DFT results

A surface Si atom (bonded to 3 Si, and to O of the adsorbate; level with the adsorbate-free surface's top heavy atom) beside reacted hexafluoroacetylacetone (enol) (turned into C5H3F6O2 (with H from the slab, on Si)) on hydrogen-passivated Si(100)-2×1 surface with a single H on every dimer atom (adsorbed at an areal density of 0.85/nm²) was studied in r²SCAN ΔSCF on r²SCAN+rVV10 geometries (remark: its lab check passed, but had no case like this; other products may be lower), where its Si 2p3/2 BE (vs. E_vac of the adsorbate-free surface, one-point calibration to experiment) equals 104.90 eV, its binding energy offset of the silicon 2p3/2 photoemission peak from the substrate's own peak equals 1.05 eV, its initial-state contribution to the Si 2p3/2 core-level shift relative to the substrate peak equals 0.72 eV and its final-state contribution to the Si 2p3/2 core-level shift relative to the substrate peak equals 0.33 eV.